Computed values

Within r2SCAN ΔSCF, interstitial F next to interstitial F in InGaZnO4 (space group P2/m) (Ga and Zn ordered in rows, charge -2, on the O site with 2 Ga at 1.90 Å and 2 Zn at 1.99 to 2.34 Å, atom: F with 1 Ga at 1.87 Å, 2 Zn at 1.99 to 2.18 Å and 2 O at 2.37 to 2.42 Å, part of the defect) (remark: such values missed their lab check, which had only other elements) is found to have a F 1s core-level shift with respect to F_O in the +1 charge state of -2.09 eV, an initial-state component of the F 1s XPS chemical shift, referenced to fluorine substituting for oxygen in the +1 charge state of -2.51 eV and a final-state relaxation contribution to the F 1s BE shift (reference: F on the O sublattice at charge +1) of 0.42 eV.
the transition state of the gas-phase reaction Hf(CH3O)(MeCp)2(CH3) + SiH3OH → Hf(OSiH3)(CH3O)(MeCp)2 + CH4 (singlet path; second reactant: a molecular model of a lone silanol, in its smallest model; surface modeled: silica) was studied in ωB97X-D3(BJ), where its interatomic distance R(Hf-C) of the cleaving bond equals 2.53 Å, its Mayer bond order of the breaking Hf–C bond equals 0.72, its interatomic distance R(H-O) of the cleaving bond equals 1.11 Å, its Mayer bond order of the breaking H–O bond equals 0.50, its length of the forming Hf–O bond equals 2.16 Å and its Mayer bond order (MBO) of the Hf–O bond being formed equals 0.63.
Within scalar-relativistic CCSD(T), a single gas-phase pair of neutral Cs and Ta atoms (lowest-energy spin-unrestricted solution found) (remark: less sure, as one determinant describes the pair poorly; unlike r2SCAN's) is found to have a net number of unpaired electrons at 2.2 Å of 4.
an interstitial lithium impurity in amorphous hydrogenated silicon-rich nitride (SiN:H, 13% H) (net charge +1, Fermi energy at midgap, cell average over ground-state sites) was studied in r2SCAN+rVV10 on r2SCAN geometries (remark: not checked against measurements; the glass is a bond-switching model), where its solution energy with respect to elemental bulk Li equals -1.04 eV and its solution energy relative to a free Li atom equals -2.66 eV.
hexagonal Ti3SiC2 (space group P63/mmc) (r2SCAN-optimized geometry) was studied in DFT-HSE06, where its average Fermi velocity equals 6.74 ×10⁵ m/s.
Within rev-vdW-DF2, the band of the O-H stretch of hydrogen-bonded OH bonded to two Al and Hf (the higher in wavenumber of 2 such; one mode per cell) at the reacting site after the step O-HfCl3* + H2O → O-HfCl2(OH)* + HCl (earlier: HfCl4 binds at O-H and loses Cl as HCl) on hydroxylated (0001) surface of α-Al2O3 at a bridging OH coverage of 15.3 nm⁻² (1.4 nm² surface cell) (remark: not checked against measurements; the product may have lower forms) is found to have a surface-normal component of the infrared intensity per cell of 4.2 km/mol.
Within LAK on r2SCAN geometries, 4H-SiC (P63mc) with B on 0.781% of the Si sites (3.8×10²⁰ cm⁻³) (periodic array of neutral dopants, site beside 4 C (hexagonal), at the undoped r2SCAN lattice, site symmetry 3m, no spin-orbit coupling) (remark: the same calculation in HSE06 missed its lab check; another form is close in energy, and other methods may prefer it) is found to have a m*_opt along c (rigid-band model of the undoped host at the same hole density) of 1.18 m_0 and a rigid-band in-plane (⊥ c) optical effective mass of the undoped host at the same hole density of 1.17 m_0.
Within transition-state theory on rev-vdW-DF2//r2SCAN+rVV10, the reaction O-[C4H12NSi]* + MoOCl4 → O-MoCl4(O[C4H12NSi])* at a full inhibitor layer of bis(dimethylamino)dimethylsilane (bound by SiMe2(NMe2)2 + H* → SiC4H12N* + C2H7N; 2.1 per nm²) on a-SiO2 with an OH site density of 4.1 sites/nm² (lateral cell area 1.45 nm², under 10 Pa of gas) (remark: not checked against measurements; its electronic state is in doubt; one patch of a glass that a learned potential made; the adsorbed precursor is ionized, so this holds only at about one per cell; the product can fall back, so it assumes a further step that takes 1 s; the slab has a lower form; with estimated vibrations) is found to have a log10 of the site-normalised net rate (s⁻¹) at 250 °C, parallel reactions not considered of -15.6, a log10 of the site-normalised net rate (s⁻¹) at 400 °C, parallel reactions not considered of -14.5 and a log10 of the site-normalised net rate (s⁻¹) at 550 °C, parallel reactions not considered of -14.4.
the surface reaction Al(acac)(ads) → Al(ads) + acac(ads) on Rh(211) (acac: acetylacetonate) was studied in harmonic transition-state theory on optB88-vdW//rev-vdW-DF2 (remark: the same calculation in rev-vdW-DF2 missed its lab check on barriers), where its log10(kf/s⁻¹) at 200 °C equals -4.9, its log10(kf/s⁻¹) at 300 °C equals -1.7, its log10(kf/s⁻¹) at 400 °C equals 0.5 and its common logarithm of the rate constant of the back reaction in s⁻¹ per site, at 300 °C and unit coverages equals 4.7.
the gas-phase ion-pair formation e⁻ + Mo(CO)(CNMe) → Mo(CO)⁺ + CNMe⁻ (as loosely held pieces) + e⁻ (CNMe: methyl isocyanide) was studied in CCSD(T)//ωB97X-D3(BJ) (remark: not checked against measurements; some of this molecule's thresholds have a large triples correction; a ground state's spin is unsure), where its thermochemical onset at 0 K equals 8.24 eV.
Within LDA on r2SCAN+rVV10 geometries, a freestanding (010)-oriented ZrO2 thin film 6 cation layers thick, cut from the ferroelectric orthorhombic Pca2_1 phase (c as the polar axis, uptake of 1 HF per surface in a 27 Å² cell) (remark: not checked against measurements; sensitive to the arrangement of H) is found to have a magnitude of the vacuum potential step across the slab of 0.01 eV.
Within B2GP-PLYP-D3(BJ)//ωB97X-D3(BJ), Br⁺ fragment ion production via e⁻ + OsBr3 → OsBr2 + Br⁺ + 2e⁻ in the gas phase (remark: not checked against measurements) is found to have a thermochemical onset at 0 K of 14.38 eV.